DFT results

| Crystal | Space group | System | experiment | Theory | Remark | Result |
|---|---|---|---|---|---|---|
| antifluorite Mg2Ge | Fm-3m | Mo on the Mg site (Mo(Mg)), 1 out of 32 | - | PBEsol+DMFT | - | largest lasting moment of a d shell in the paramagnet 2.734 μB; largest instantaneous moment of a d shell 3.109 μB |
| KO3I | P21/m | (010) slab, 12.7 Å slab | - | HSE06@PBE | - | ionization energy 7.04 eV |
| Y2ZnIn | - | (110) film, about 10 Å thick | - | PBEsol | - | lattice constant a 5.072 Å; lattice constant b 7.343 Å; mean distance to the nearest neighbour 3.074 Å; height between the outermost atoms 7.699 Å |
| CuF3 | P6322 | Zn on the Cu site (Zn(Cu)), 1 out of 6 | - | B3PW91 | - | calculated widest gap near the Fermi level 0.733 eV; calculated gap between filled and empty levels 0.000 eV; net spin moment of the cell 3 μB; largest spin moment on one atom 1.166 μB |
| CaLa2As2 | P4/mbm | - | - | r2SCAN | - | lattice constant a 8.146 Å; lattice constant c 4.212 Å; density 5.558 g/cm³; mean distance to the nearest neighbour 3.057 Å; shortest distance between two atoms 3.052 Å |
| HfFePtAl | F-43m | (110) slab, 8.7 Å slab | - | PBEsol | - | work function 4.42 eV |
| ordered Ta0.5Nb0.5Ru3 | P4/mmm | - | - | optB88-vdW | - | density of states within about 0.4 eV of the Fermi level 1.102 states/eV per atom |
| ScGe3 | P63/mmc | - | - | WC | - | density of states within about 0.4 eV of the Fermi level 0.476 states/eV per atom |
| CdHgV2O6 | P1 | - | - | r2SCAN+D3(BJ) | - | formation energy -2.01 eV per atom |
| InN | F-43m | Ni on the In site (Ni(In)), 3.7% Ni doping | - | r2SCAN | - | lattice constant a 4.979 Å; mean distance from the doped site to its 4 nearest neighbours 1.982 Å; change in volume per atom -1.176 % |
| Mo2Zn9Al3 | P-3m1 | neutral Zn-on-Mo antisite (Zn(Mo)), supercell size: 42 atoms | - | LDA | doubtful: the average over energy may be far from the value at the Fermi level itself, and can even change the other way | density of states within about 0.4 eV of the Fermi level 0.269 states/eV per atom |
| dhcp FeH | P63/mmc | (11-20) slab, 5.2 Å slab | - | PBEsol | - | work function 4.03 eV |
| Sc3Rh2In4 | P-6 | - | - | r2SCAN | - | density of states within about 0.4 eV of the Fermi level 0.513 states/eV per atom |
| BaLaNi2As2 | P-3m1 | (11-20) slab, 6.2 Å slab | - | r2SCAN | - | work function 3.26 eV |
| Li2SrAg2P2 | R-3m | (10-11) slab, 11.0 Å slab | - | HSE06 | - | electron affinity 2.84 eV |
| VRh3Ga2 | P4/mmm | - | - | r2SCAN | - | volume 13.5 Å³ per atom |
| La2Ti2O7 | C2/m | - | La2Ti2O7 (P21): optical gap = 4.0 eV | HISS | - | calculated band gap 6.52 eV |
| Ca3Cu2 | P4/mbm | - | - | r2SCAN | - | lattice constant a 7.743 Å; lattice constant c 4.363 Å |
| Sr2Cu3Al6 | - | (10-10) film, about 13 Å thick (on the ordered crystal's own axes), with Ni for the outermost Cu | - | HSE06 | - | work function 2.92 eV |
| V4AgTe8 | F-43m | - | - | HSE06 | - | density of states within about 0.4 eV of the Fermi level 0.249 states/eV per atom; spin polarisation near the Fermi level -19.19 %; largest spin moment on one atom 2.048 μB |
| WAlO4 | C2/m | As on the O site (As(O)) (site 3 of 3), 1 out of 24 | - | PBEsol | - | net spin moment of the cell 1 μB; largest spin moment on one atom 0.164 μB |
| MgZrGa6 | P4/mmm | neutral Ga-on-Mg antisite, 32-atom cell, from the pure elements | - | HSE06 | doubtful: it includes the strain energy of another functional's geometry | formation energy 0.71 eV |
| Ga2Al2BAs5 | R3m | (11-20) slab, 7.8 Å slab | - | OFR2 | - | ionization energy 5.17 eV |
| SnSi6CGe6 | P1 | neutral vacancy on the Ge sublattice (V(Ge)) (site 6 of 6), supercell size: 28 atoms, reference: pure elements | - | AM05 | doubtful: it includes the strain energy of another functional's geometry | formation energy 1.31 eV |
| HfSnO4 | - | (001) film, about 10 Å thick (on the ordered crystal's own axes), with Se for the outermost O | - | HSE06 | - | electron affinity 6.03 eV |
| AgInBi | Immm | - | - | r2SCAN | - | volume 25.0 Å³ per atom |
| CrRu5 | Cm | - | - | PET-OMat-S (machine-learned potential) | - | volume 13.5 Å³ per atom |
| RbK3Cl8 | P1 | - | - | PET-MAD-S 1.6 (machine-learned potential) | - | transverse speed of sound in a polycrystal 1.692 km/s; elastic Debye temperature 175.4 K |
| NaZr2AsTe2 | R-3m | (11-20) slab, 5.9 Å slab | - | PBEsol | - | density of states within about 0.2 eV of the Fermi level 0.355 states/eV per atom |
| MnFe2PdNi2 | P4mm | (110) slab, 3.7 Å slab | - | HSE06 | - | calculated band gap 0.00 eV |
| Co | P6/mmm | (0001) surface, 10.4 Å film | - | HISS | doubtful: the cells may be in different spin or electronic states, so their differences needn't come from the stated change | magnetic moment 1.92 μB per atom |
| YIn6 | P4/nbm | (101) surface, 7.7 Å film | - | HISS | - | work function 4.30 eV |